First-principles data

a-SiO<sub>2</sub> (4.1 OH/nm²), Cl atom (in ClZr; bonded to Zr) of the adsorbed product of the step O-H* + (O)2ZrCl2* → (O)3ZrCl* + HCl (earlier: ZrCl4 binds at O-H and loses Cl as HCl, then the grafted group loses Cl as HCl to another O-H), areal coverage of 0.69 per square nanometer | HSE06 ΔSCF on r2SCAN+rVV10 geometries (remark: its lab check passed, but had no case like this; one small patch, and a learned potential made the glass; the surface is metastable, as it has a lower form; the product may have lower forms) | Cl 2p3/2 BE (vs. E<sub>vac</sub> of the adsorbate-free surface, one-point calibration to experiment) 205.10 eV